Simulation summary

| formula | symmetry | case | functional | remark | result |
|---|---|---|---|---|---|
| cubic BAs | F-43m | As on B's site next to Be on B's site, charge +1, atom: As with 4 As at 2.34 to 2.36 Å, part of the defect | HSE06 ΔSCF on r2SCAN geometries | such values missed their lab check; one k-point can split like atoms by about 0.3 eV | ΔBE(As 3d) vs. defect-free bulk 1.37 eV |
| ZB gallium arsenide | - | Zn–vacancy complex (Zn_{Ga}–v_{As}), charge 0, atom: As with 1 Zn at 2.38 Å and 3 Ga at 2.43 to 2.45 Å, 2.4 Å from the defect | r2SCAN ΔSCF | such values missed their lab check; one k-point can split like atoms by about 0.3 eV | ΔBE(As 3d) vs. defect-free bulk -0.23 eV; initial-state contribution to the As 3d core-level shift relative to the perfect crystal -0.26 eV; final-state term of the As 3d CLS (referenced to the defect-free bulk) 0.03 eV |